DFT results

hexagonal GeLaZn [P6₃/mmc] by PBE => V/N 23 Å^3/atom
tetragonal Ga₂HgLuZr [P4/mbm], without spin polarization by r²SCAN => V/N 20 Å^3/atom